{"formula": "gaseous RuBr", "case": "name: ruthenium monobromide", "xc": "binary-encounter-Bethe (BEB) theory on G0W0 levels//ωB97X-D3(BJ)", "remark": "not checked against measurements", "total electron impact ionisation cross-section at 10 eV [Å²]": 0.555, "total electron impact ionisation cross-section at 12 eV [Å²]": 1.92, "total electron impact ionisation cross-section at 15 eV [Å²]": 4.08, "total electron impact ionisation cross-section at 20 eV [Å²]": 6.75, "total electron impact ionisation cross-section at 30 eV [Å²]": 9.79, "total electron impact ionisation cross-section at 50 eV [Å²]": 11.7}
{"formula": "amorphous In-Ga-Zn oxide (In:Ga:Zn = 1:1:4)", "case": "Zn atom (bonded to 4 O; 3.14 Å from the defect) at interstitial H (charge -1; as a hydroxyl; nearest metals Zn at 2.5 Å, Zn at 2.7 Å, Zn at 2.8 Å, Zn at 2.8 Å and Ga at 3.0 Å)", "xc": "LAK on r2SCAN geometries", "remark": "such values missed their lab check; a learned potential made the glass; metals trap two of the electrons, and in HSE06 such forms are almost never as stable as charge +1; the sign means little, as η is near 1", "zinc-67 quadrupolar coupling C_Q [MHz]": -13.4}
{"formula": "clean 2×1-reconstructed Si0.75Ge0.25(001) surface", "case": "band of the antisymmetric P-H stretch of PH2 bonded to Si (one mode per cell) at the reacting site after the step PH3(g) → PH2* + H* (at the two atoms of one dimer (bare Si and bare Si)), slab model with a cell area of 2.4 nm²", "xc": "r2SCAN+rVV10", "remark": "the product may have lower forms", "band position (harmonic approximation) [cm⁻¹]": 2356, "anharmonic wavenumber estimated from a Morse potential [cm⁻¹]": 2263, "harmonic band position after H → D exchange [cm⁻¹]": 1693}
{"formula": "In-Ga-O in the amorphous phase (In:Ga at. ratio 2:1)", "case": "Ga atom (bonded to 5 O; to 4 O without the defect; 2.42 Å from the defect) at interstitial H (charge -1; as a hydroxyl; nearest metals Ga at 2.4 Å, In at 2.7 Å, In at 2.8 Å, Ga at 2.8 Å and In at 3.0 Å)", "xc": "r²SCAN", "remark": "such values missed their lab check; a learned potential made the glass; it may ionize in a larger cell; metals trap two of the electrons, and in HSE06 such forms are almost never as stable as charge +1; the sign means little, as η is near 1", "⁷¹Ga quadrupolar coupling constant C_Q [MHz]": 19.3, "EFG asymmetry parameter η": 0.94}
{"formula": "diamond cubic Si", "sg": "Fd-3m", "case": "interstitial Co, charge +1, 2 unpaired electrons", "xc": "GGA-PBEsol", "Co-Si bond length (4 nearest Si atoms) [angstrom]": 2.41, "d(Co–Si) for the 5th–10th nearest Si atoms [angstrom]": 2.71}
{"formula": "GaMe3 adsorbed on bare Ge(111), with adatoms and rest atoms (2×2)", "case": "adsorbed as the whole molecule, 0.60 per square nanometre", "xc": "ωB97M-V//r2SCAN+rVV10", "remark": "the same calculation in r2SCAN+rVV10 missed its lab check; at best metastable, as a reacted form is lower in r2SCAN+rVV10", "binding energy to the surface (negative if bound) [eV]": -0.83}
{"formula": "alpha-cristobalite SiO2 (101) surface carrying 4.9 × 10¹⁴ single silanols/cm²", "case": "band of the torsion of OH bonded to Mo (mixed with the bend of OH bonded to Mo; the higher in wavenumber of 2 such; one mode per cell) at the reacting site after the step O-MoCl3(OH)* + H2O → O-MoCl2(OH)2* + HCl (earlier: MoCl5 binds at O-H and loses Cl as HCl, then H2O replaces the grafted group's Cl with OH, releasing HCl), slab model with a cell area of 1.6 nm²", "xc": "rev-vdW-DF2", "remark": "such values missed their lab check in r2SCAN+rVV10; the product may have lower forms; less sure, as it couples to atoms that were held", "band position (harmonic approximation) [cm⁻¹]": 766}
{"formula": "hydroxylated monoclinic HfO2(001), with 7.6 bridging OH per nm²", "case": "band of the O-H stretch of weakly hydrogen-bonded OH bonded to two Hf (one mode per cell) at the reacting site before the step O-H* + O-HfCl3* → (O)2HfCl2* + HCl (earlier: HfCl4 binds at O-H and loses Cl as HCl; one surface proton had also moved), 1.1 nm² cell", "xc": "r2SCAN+rVV10", "mean bond length ⟨r⟩ of the stretching bonds [angstrom]": 0.965, "Cartesian harmonic force constant k coupling the two atoms along their bond [eV/Å²]": 47.6, "H-bond contact distance between H and Cl [angstrom]": 2.62}
{"formula": "amorphous In-Ga-Zn oxide (In:Ga:Zn = 1:2:1)", "case": "O atom (bonded to 2 Ga and 1 Zn; to 3 Ga without the defect; 2.60 Å from the defect) at an O vacancy with one H 2.4 Å away (charge -1; as H on metal; the missing O was bonded to 3 Ga; the metals nearest to the vacant site are Ga at 1.4 Å, Zn at 2.0 Å, Ga at 2.3 Å, Zn at 3.0 Å and Ga at 3.2 Å)", "xc": "r²SCAN", "remark": "such values missed their lab check; a learned potential made the glass; metals trap two of the electrons, and in HSE06 such forms are almost never as stable as charge +1", "¹⁷O quadrupole coupling constant (C_Q) [MHz]": 4.42, "EFG asymmetry parameter η": 0.19}
{"formula": "perovskite-phase LaLuO3", "case": "biaxially strained (110) film, ε = -2%, Pnma structure", "xc": "LDA", "remark": "not checked against measurements", "E(strained) − E(stress-free) [meV per formula unit]": 21.4, "mean in-plane stress (positive for tension) [GPa]": -3.5}
{"formula": "(0001) surface of α-Al2O3, hydroxylated with 15.3 bridging OH per nm²", "case": "reaction O-H* + SnCl4 → O-SnCl3* + HCl (first ligand exchange), computational cell spanning 1.37 nm^2", "xc": "HSE06-D3(BJ)//r2SCAN+rVV10", "remark": "r2SCAN+rVV10 missed its lab check on barriers", "Ea (from the adsorbed state) [eV]": 0.69, "ΔE‡ relative to separated reactants [eV]": -0.81, "reverse activation energy relative to the adsorbed products [eV]": 0.39, "overall barrier for reaction and desorption, taken as the largest uphill energy difference from any earlier to any later state [eV]": 0.74}
{"formula": "a-In–Ga–Zn–O with cation ratio In:Ga:Zn = 2:1:1", "case": "Zn atom (bonded to 4 O; to 5 O without the defect; 3.02 Å from the defect) at interstitial H (charge -1; as a hydroxyl; nearest metals Zn at 2.4 Å, Zn at 2.4 Å, Ga at 2.8 Å, In at 2.9 Å and Ga at 3.0 Å)", "xc": "HSE06 on r2SCAN geometries", "remark": "such values missed their lab check; a learned potential made the glass; it may ionize in a larger cell; metals trap two of the electrons, and in HSE06 such forms are almost never as stable as charge +1", "zinc-67 quadrupolar coupling C_Q [MHz]": -19.8}
{"formula": "initially bare W(110) after adding 14.2 O per nm²", "case": "one impact of a neutral 15 eV Ar atom, normal incidence, aimed 0.1 Å from the highest atom (O), path passing 0.11 Å from O 1.2 Å above the top and 1.60 Å from W at the top, slab at 0 K, depth below the host's highest atom (negative above)", "xc": "r2SCAN molecular dynamics", "remark": "one trajectory, not a mean", "kinetic energy of the substrate at t = 91.1 fs [eV]": 2.72, "kinetic energy of the substrate at t = 105.8 fs [eV]": 3.26, "kinetic energy of the substrate at t = 120.4 fs [eV]": 4.12, "kinetic energy of the substrate at t = 162 fs [eV]": 3.90, "kinetic energy of the substrate at t = 327.2 fs [eV]": 4.28}
{"formula": "gaseous MgH(NHMe)", "case": "name: hydrido(methylamido)magnesium", "xc": "binary-encounter-Bethe (BEB) theory on G0W0 levels//ωB97X-D3(BJ)", "remark": "not checked against measurements", "total electron impact ionisation cross-section at 70 eV [Å²]": 9.51, "total electron impact ionisation cross-section at 100 eV [Å²]": 8.97, "total electron impact ionisation cross-section at 200 eV [Å²]": 6.84, "total electron impact ionisation cross-section at 500 eV [Å²]": 3.89, "total electron impact ionisation cross-section at 1000 eV [Å²]": 2.33}
{"formula": "In-Ga-O in the amorphous phase (In:Ga at. ratio 1:2)", "case": "O atom (bonded to 1 In and 2 Ga; 2.34 Å from the defect) at an O vacancy holding one H (charge -1; as H on metal; the missing O was bonded to 3 Ga; nearest metals Ga at 1.6 Å, In at 2.2 Å, Ga at 2.3 Å, Ga at 2.9 Å and Ga at 3.4 Å)", "xc": "r²SCAN", "remark": "such values missed their lab check; a learned potential made the glass; metals trap two of the electrons, and in HSE06 such forms are almost never as stable as charge +1", "¹⁷O quadrupole coupling constant (C_Q) [MHz]": 5.06, "EFG asymmetry parameter η": 0.41}
{"formula": "amorphous Ga2O3", "case": "O atom (bonded to 3 Ga; 2.08 Å from the defect) at interstitial H (charge -1; as a hydroxyl; nearest metals Ga at 2.4 Å, Ga at 2.4 Å, Ga at 2.9 Å, Ga at 3.3 Å and Ga at 3.4 Å)", "xc": "LAK on r2SCAN geometries", "remark": "such values missed their lab check; a learned potential made the glass; metals trap two of the electrons; includes a lasting rearrangement of the glass", "¹⁷O quadrupole coupling constant (C_Q) [MHz]": 5.08}
{"formula": "amorphous Al3O3N", "case": "one triplet O2 molecule, at one cell's lowest site, centred 2.15 Å from the nearest atom of the undisturbed glass, closest contact O to Al 1.95 Å", "xc": "r2SCAN+rVV10", "remark": "not checked against measurements; a learned potential made the glass; bonds of the glass change; the search can miss sites where the gas takes an electron or reacts; the gas is partly an ion, which semilocal DFT favours; some of the gas's spin passes to the glass", "ΔE_sol (free gas → dissolved state, negative if exothermic) [eV]": 0.98, "change in zero-point energy on dissolution [eV]": 0.08}
{"formula": "interstitial O near the HfO2/Si(001) interface", "case": "0.9 Å into the Si from interface 2, the lower (001) face of Si against HfO2, bonded to 2 Si at charge 0, bonded to 2 Si at charge -2, Fermi level at the VBM of Si, against O2 molecules", "xc": "r²SCAN", "remark": "one site in one model; not checked against measurements", "formation energy of the 0 charge state [eV]": -3.59}
{"formula": "S on Si's site with added H near the interface of SiO2 on Si(001) (model 3)", "case": "3.7 Å into the Si from interface 1", "xc": "HSE06", "remark": "one site in one model; not checked against measurements", "hydrogen binding energy at εF = ε_VBM(Si), taking interstitial H at a depth of 8.3 Å in Si as the reference (positive when binding is favourable) [eV]": 1.53, "BE vs. interstitial H at depth 8.3 Å in Si (EF at Si midgap, positive = bound) [eV]": 2.10, "binding energy EB in the n-type limit (EF at the Si CBM, reference: H interstitial 8.3 Å into the Si, positive means bound) [eV]": 1.50}
{"formula": "initially bare Ta(110), after adsorbing 19.6 Cl per nm²", "case": "0.92 nm² cell", "xc": "r2SCAN+rVV10", "remark": "a rebuilt layer, which a real surface needn't reach", "pre-modification mean Bader charge of surface Ta that becomes bonded to 1 added Cl [e]": 0.05, "post-modification mean Bader charge of surface Ta bound to 1 added Cl [e]": 0.17, "avg. Ta-Ta back bond length, surface before modification, intact bonds, surface Ta with 1 added Cl [angstrom]": 2.835, "mean bond distance from surface Ta carrying 1 added Cl to its back-bonded Ta neighbors, intact bonds, after modification [angstrom]": 2.850}
{"formula": "3C-carborundum", "sg": "F-43m, #216", "case": "Ag_Si defect, 3C polytype, charge -1, spin 1, about C3v symmetry, nucleus: C with 4 Si at 1.87 to 1.89 Å, 2.91 Å from the atom with the most spin, mean of 3 alike", "xc": "HSE06", "A(¹³C) principal value (smallest in magnitude) [MHz]": 2.32, "¹³C hyperfine principal value A2 (intermediate in magnitude) [MHz]": 2.36, "largest-magnitude principal value of the ¹³C hyperfine tensor [MHz]": 6.03, "core-polarization contribution to the ¹³C isotropic hyperfine coupling constant [MHz]": -1.19}
{"formula": "polar Pca2₁ phase of Hf0.5Zr0.5O2 with 6.25 cat.% Ba and compensating vacancies on 3.12% of O sites", "case": "Hf15Zr15Ba2O62 SQS supercell, one configuration, matched to the polar phase's (111) plane at +2% biaxial strain, own lowest-energy orientation", "xc": "r2SCAN+rVV10", "remark": "the best-oriented polar phase is strongly distorted", "effective CN of O": 3.2, "d_mean(O), bond length [angstrom]": 2.139}
{"formula": "amorphous silicon oxycarbide with 9% C and no H (modelled as Si42C10O64)", "case": "reaction Si-O + HBr → Si-Br + H-O of one molecule with one Si-O bond, at one 1.67 Å bond picked for a low product, with the attacked Si bonded to 4 O, and the leaving O to 2 Si at an angle of 133° to the bond, at the transition state", "xc": "r2SCAN+rVV10", "remark": "the glass is a bond-switching model", "imaginary frequency ν‡ with the rest of the glass network frozen [cm⁻¹]": 109, "Si(attacked)–O(leaving) distance [angstrom]": 1.84, "Si–Br distance (attacked atom to the molecule's Br) [angstrom]": 2.92, "Br–H distance (Br from the molecule, H the transferred atom) [angstrom]": 1.75, "O···H distance (leaving atom to transferred atom) [angstrom]": 1.14}
{"formula": "amorphous Al2O3 on amorphous In3GaZn2O8", "case": "Zn atom (bonded to 4 O at 1.93 to 2.02 Å; 3.1 Å from the defect's centre; 0.5 Å into the amorphous In3GaZn2O8 from the interface) at an O vacancy with added NH (charge +6; 0.6 Å into the amorphous In3GaZn2O8 from the interface) in a stack", "xc": "PBEsol ΔSCF on HSE06 geometries", "remark": "atoms' shifts narrowly missed their lab check; one small model of the interface; includes a wider rearrangement of the stack; an unsure alignment; atoms move off their sites; the passivant doesn't stay bonded at the defect", "Zn 2p BE shift (reference: mean peak position inside the amorphous In3GaZn2O8, defect absent) [eV]": 1.71, "zinc 2p chemical shift excluding final-state screening, referred to the average photoemission line inside the amorphous In3GaZn2O8 film without the defect [eV]": 1.56, "final-state term in ΔEB(Zn 2p), taking the interior mean of the defect-free amorphous In3GaZn2O8 as zero [eV]": 0.15}
{"formula": "polar Pca2₁ phase of ZrO2 with 12.5 cat.% Gd and compensating vacancies on 3.12% of O sites", "case": "(111) film, 0% biaxial strain, Zr28Gd4O62 SQS cell, homogeneous polarization switching via the tetragonal phase", "xc": "r2SCAN+rVV10", "remark": "not checked against measurements; a more distorted form of the stress-free polar phase is lower; the reversed state isn't stable", "barrier height to the tetragonal (t) phase [meV per formula unit]": 5.4}
{"formula": "N2H4* dissociation to 2 NH2* on the Ru(0001) surface covered with 9.8 CO per nm²", "case": "periodic surface cell of 1.02 square nanometres", "xc": "rev-vdW-DF2", "remark": "this method missed its lab check on clean surfaces' barriers; any barrier to entering the layer is left out", "ETS − E(gas-phase reactant) [eV]": -1.48}
{"formula": "isolated Ni atom adsorbed on 1L-WSe2 at +3% biaxial strain", "xc": "transition-state theory on rev-vdW-DF2 with r2SCAN+rVV10's prefactor", "remark": "the same calculation in r2SCAN+rVV10 missed its lab check on barriers; the adatom is metastable, as it's lower once it enters or rearranges the surface", "site-to-site jump frequency per path along the easiest direction at 25 °C [s⁻¹]": 0.0043, "site-to-site jump frequency per path along the easiest direction at 100 °C [s⁻¹]": 4.6, "site-to-site jump frequency per path along the easiest direction at 250 °C [s⁻¹]": 13000, "site-to-site jump frequency per path along the easiest direction at 400 °C [s⁻¹]": 1.1e+06}
{"formula": "freestanding ZrO2 membrane with (101) faces and 6 cation layers, derived from the tetragonal P42/nmc polymorph", "case": "indexed on a 3.6 × 3.6 × 5.2 Å cell, with 2 H2O taken up on each face, doped with 2 N for O and 1 O vacancy per 45 Å² cell, dopants in the second cation layer", "xc": "LDA on r2SCAN+rVV10 geometries", "remark": "the same calculation in r2SCAN+rVV10 missed its lab check; includes a lasting rearrangement of the host", "segregation energy E_seg relative to the slab center (negative = favorable) [eV per N]": -0.616}
{"formula": "In-Ga-O in the amorphous phase (In:Ga at. ratio 1:5)", "case": "Ga atom (bonded to 4 O; to 5 O without the defect; 3.72 Å from the defect) at an O vacancy with one H 3.0 Å away (charge -1; as H on metal; the missing O was bonded to 3 Ga; the metals nearest to the vacant site are Ga at 1.4 Å, Ga at 1.7 Å, Ga at 2.2 Å, Ga at 3.5 Å and Ga at 3.5 Å)", "xc": "LAK on r2SCAN geometries", "remark": "such values missed their lab check; a learned potential made the glass; metals trap two of the electrons, and in HSE06 such forms are almost never as stable as charge +1; includes a lasting rearrangement of the glass", "⁷¹Ga quadrupolar coupling constant C_Q [MHz]": 26.7}
{"formula": "Sn on Ti sites of the (113) twin boundary in the C54 polymorph of TiSi2", "case": "areal solute density 1.4 atoms/nm², lattice parameters ordered a < b < c", "xc": "r²SCAN", "min. Sn-Si interatomic distance, d_min [angstrom]": 2.72, "min. Sn-Ti interatomic distance, d_min [angstrom]": 2.84, "net Bader charge of the Sn solute atom [e]": 0.17, "grain boundary expansion relative to the clean boundary, measured along the boundary normal [angstrom]": 0.13}
{"formula": "MgO", "sg": "Fm-3m", "case": "N on O's site next to Na on Mg's site, charge 0, spin 1, about C2v symmetry, nucleus: O with 6 Mg at 2.09 to 2.13 Å, 2.92 Å from the atom with the most spin, mean of 4 alike", "xc": "PBEsol on HSE06 geometries", "¹⁷O isotropic hyperfine coupling constant [MHz]": -1.67, "anisotropic ¹⁷O hyperfine coupling constant b (A∥ = a + 2b) [MHz]": -4.09, "CQ(¹⁷O) [MHz]": 0.57, "Voronoi spin population of the atom [electrons]": 0.048}
{"formula": "H_i in a-In-Hf-Zn-O (In:Hf:Zn = 3:1:2)", "case": "averaged over samples", "xc": "HISS + transition-state theory with r2SCAN prefactors", "remark": "a learned potential made the glass; the activation energy is too high, to judge by measurements on In-Ga-Zn oxides", "base-10 logarithm of the defect diffusivity in cm²/s at 100 °C in the +1 charge state": -19.2, "base-10 logarithm of the defect diffusivity in cm²/s at 200 °C in the +1 charge state": -15.5, "base-10 logarithm of the defect diffusivity in cm²/s at 300 °C in the +1 charge state": -13.1, "base-10 logarithm of the defect diffusivity in cm²/s at 400 °C in the +1 charge state": -11.4}